DFT results

formula  case  theory  remark  log10 of the prefactor of the reaction from the adsorbed state in s⁻¹ (250 °C)  log10 of the rate constant of the reaction from the adsorbed state in s⁻¹ (250 °C)
methylated amorphous SiO2 with 2.8 × 10¹⁴ Si-CH3/cm² and 1.4 × 10¹⁴ OH/cm² (SiOCH model)  reaction [C2H3O2]* + Ru(C6H6)(chd) → [C2H3O2]Ru(C6H6)* + chd (Ru(C6H6)(chd) = (benzene)(1,3-cyclohexadiene)ruthenium) at a full inhibitor layer of acetic acid (bound by AcOH + OH* → C2H3O2* + H2O; 0.7 per nm²), 1.45 nm² supercell, gas pressure 10 Pa  transition-state theory on r2SCAN+rVV10  not checked against measurements; from a constrained structure, not a true saddle; one patch of a glass that a learned potential made; the products lie above the transition state; the slab may have a lower form; with estimated vibrations  11.5  -18.9